pristine Co(0001), ordered monolayer of the carboxylic acid C7HF5O2 (R-COOH → RCOO* + ½ H2, R = pentafluorophenyl), coverage 3.17 molecules nm⁻², 2 per surface cell by BEEF-vdW on rev-vdW-DF2 geometries (remark: not checked against measurements) → reaction energy per molecule (from the uncoated surface and the gas, negative if favourable) -1.14 eV, work function of the uncoated surface 5.14 eV
gaseous NHCl2, name: dichloroamine by G0W0@ωB97X-D3(BJ)//ωB97X-D3(BJ) (remark: not checked against measurements) → binding energy of occupied level 7 (counted from the highest, with levels of like energy grouped) 23.5 eV, binding energy of occupied level 8 (counted from the highest, with levels of like energy grouped) 26.3 eV, binding energy of occupied level 9 (counted from the highest, with levels of like energy grouped) 30.7 eV
orthorhombic Si2 Ti1 (Fddd), P_i, alternative low-energy site, P kicks out a host Si atom and occupies its site, coordinated by 5 Ti and 8 Si, 0.04 Å from the nearest ideal Si position, with host Si displaced off-lattice by RPBE on rescaled r2SCAN geometries (remark: not checked against measurements; the lowest interstitial has a host atom off its site, which may take a high barrier to reach) → relative energy (above r2SCAN's most stable site, which has P next to 5 Ti and 9 Si, host Si displaced off the lattice sites; without zero-point energy) 0.01 eV
breaking of the Zr–O bond in the ZrO2 model compound Zr(OH)3-OZr(OH)3 by ethanoic acid under aqueous conditions, 3 additional explicit waters, etchant concentration 1 mol/L, via initial coordination of the entering group to the metal by LC-ωPBE-D3(BJ)/SMD//B3LYP-D4 (remark: this method missed its lab check; the change with temperature is unreliable; the metal has fewer neighbors than in many solids, so may react far more easily than its film; the metal may hold too few waters; ωB97M-V's barriers on metals are below measured ones; forms with a further bridge, which can be much lower, were left out) → log10 of the Eyring rate per bond in s⁻¹ (80 °C, 1 mol/L of etchant) 5.4
excess fluorine atom in a-W4N, one simulated sample, most stable site, local environment of W at 2.12, 2.17 and 2.28 Å, neglecting zero-point motion by r²SCAN (remark: not checked against measurements; a cell of the glass isn't fully settled; a learned potential made the glass) → solution energy at the most stable site (per atom, from F2 gas) -2.71 eV
bare Mo(110), ordered monolayer of the carboxylic acid C8H8O2 (R-COOH → RCOO* + ½ H2, R = benzyl) by BEEF-vdW on rev-vdW-DF2 geometries (remark: not checked against measurements; a small difference, which magnifies errors; at one density or more, a carboxylate has bent over, and binds through its carbon too) → reaction energy per added molecule (on going from 3.58 to 4.09 per nm², negative if favourable) -2.3 eV, reaction energy per added molecule (on going from 4.09 to 4.77 per nm², negative if favourable) -1.1 eV
gaseous GeCl3(OMe), name: trichloro(methoxy)germane by binary-encounter-Bethe (BEB) theory on Hartree-Fock orbitals with an ωB97M-V threshold (remark: this method missed its lab check) → peak total electron-impact ionization cross section 15.3 Å²
the aqueous oxidation of the Ge-Sn bond of GeH2(OH)-SnH3 (a cluster model of GeSn) by H2O2, 3 further explicit waters, etchant at 1 mol/L, multistep oxidation by PBE0-D3(BJ)/SMD//B3LYP-D4 (remark: this method missed its lab check; the change with temperature is unreliable) → log10 of the Eyring rate per bond in s⁻¹ (80 °C, 1 mol/L of etchant) -6.2
pristine Au(111), ordered monolayer of the phosphonic acid C18H39O3P (R-PO(OH)2 → RPO3* + H2, R = octadecyl), coverage 4.58 molecules nm⁻², 1 per surface cell by rev-vdW-DF2 (remark: not checked against measurements; without the herringbone reconstruction) → reaction energy per molecule (from the uncoated surface and the gas, negative if favourable) -0.18 eV, reaction energy per area (from the uncoated surface and the gas, negative if favourable) -0.8 eV/nm², work function of the uncoated surface 5.44 eV
alpha-cristobalite SiO2 (101) surface carrying 4.9 × 10¹⁴ single silanols/cm², band of the O-H stretch of OH bonded to Hf and Si (one mode per cell) at the reacting site before the step O-Hf(NEtMe)(OH)2* + H2O → O-Hf(OH)3* + HNEtMe (earlier: Hf(NEtMe)4 binds at O-H and loses NEtMe as HNEtMe, then H2O replaces the grafted group's NEtMe with OH, releasing HNEtMe (twice)), A_cell = 1.6 nm² by GGA-PBEsol → mean length of the stretching bonds 0.982 Å
reaction SiH3N(CH3)2* → N(CH3)2* + SiH3* on Si-terminated tetragonal MoSi2(112) precovered with 14.5 F per nm², lateral cell area: 1.24 nm² by harmonic transition-state theory on rev-vdW-DF2 (remark: this method missed its lab check on clean surfaces' barriers; the layer has a lower arrangement that the search missed; the barrier may be too high, as the path starts above the reactants' lowest state; the surface itself rearranges; the layer rearranges into a higher form than its reference, and a lower one may exist; may include a further rebuilding of the surface; may be too fast, as any rise to the separated fragments isn't counted) → log10 of the reaction probability per collision from the gas (300 °C, if the layer doesn't block it) -25.4
β-ZrF4(100) carrying one extra ZrF4 formula unit, reaction Zr(OCH3)* + F* + Si(CH3)3(OCH3)(g) → Zr(OCH3)2* + SiF(CH3)3(g) at the added Zr atom (originally bonded to 6 F), A = 1.54 nm² per surface cell by r2SCAN+rVV10 (remark: not checked against measurements; a state may be metastable) → reaction energy of the ligand's uptake -0.42 eV